Simulation summary

Formula & Space group & Case & Functional & ΔH$_f$ [eV per atom] & experiment \\
\hline
CrN$_3$Ti$_2$ & I4/mmm, #139 & - & r2SCAN & -1.55 & - \\
GeNiO$_6$Te & P$\bar{3}$1c, #163 & - & r²SCAN+U & -1.43 & - \\
CN$_2$Zn & I$\bar{4}$2d, #122 & - & r2SCAN & -0.15 & - \\
Co$_{16}$OsPt$_{15}$ & P4/mmm, #123 & - & r2SCAN & -0.09 & - \\
B$_4$Ba$_2$In$_4$LaN$_4$ & P$\bar{6}$m2, #187 & - & r2SCAN & -0.97 & - \\
Cr$_4$HfLa$_{11}$N$_{20}$ & P4, #75 & - & r2SCAN & -1.35 & - \\
NiTe$_3$ & P$\bar{3}$m1, #164 & - & r²SCAN+rVV10 & -0.10 & - \\
AlGa$_2$O$_6$Sc & Pna2$_1$, #33 & - & r2SCAN & -2.81 & - \\
Ca$_2$Ge$_4$O$_9$ & P$\bar{1}$, #2 & - & r2SCAN & -2.19 & - \\
La7Al5Ti3O24 & R3 & - & HSE06 & -3.42 & - \\
CaAl2Si2-type As$_2$BaMg$_2$ & P$\bar{3}$m1, #164 & - & r2SCAN & -1.15 & - \\
Co16MoO4(TeO6)4(TeO3)3 & P1 & - & r²SCAN+U+rVV10 & -1.29 & - \\
N$_4$TaY$_3$ & C2/c, #15 & - & r2SCAN & -1.75 & - \\
CuGe$_8$Rh$_7$ & Pm, #6 & - & r2SCAN & -0.49 & - \\
Na$_3$Nb$_2$O$_4$ & P$\bar{3}$m1, #164 & - & r²SCAN+rVV10 & -2.15 & - \\
Pd4AgHg3 & P4/mmm & - & r2SCAN & -0.21 & - \\
Zr5Zn4 & Im-3m & - & r2SCAN & -0.23 & - \\
Al$_8$Mn$_5$ & I4/m, #87 & treated as non-magnetic & r2SCAN & -0.01 & Al8Mn5 (R3m): formation enthalpy -40.8 kcal/mol (298 K) \\
AlHfHg & P2/m, #10 & - & r2SCAN & -0.16 & - \\
RhSc$_2$Y & Pnma, #62 & - & r2SCAN & -0.53 & - \\
LaRhAsO & P4/nmm & - & r2SCAN & -2.17 & - \\
AuCo$_8$ & I4/mmm, #139 & - & r2SCAN & 0.09 & - \\
Ag$_{16}$Hg$_6$LiO$_{32}$RuSi$_8$ & P1, #1 & - & r2SCAN & -1.28 & - \\
Cr$_4$O$_7$Rb$_2$ & P2$_1$/m, #11 & - & r2SCAN & -2.23 & - \\